Calculated properties

Within PBE, B₆Mg₄O₅Ti₄ (R3̄m) is found to have a shear modulus μ of 166 GPa and a modulus of elasticity in tension of 389 GPa.